- ordered W<sub>0.5</sub>Mo<sub>0.5</sub> in Cmmm, (001) biaxial strain, ε = -3.6%: WC wavenumber of the lowest-lying optical phonon at the Brillouin zone centre (negative if imaginary) 141.0 cm⁻¹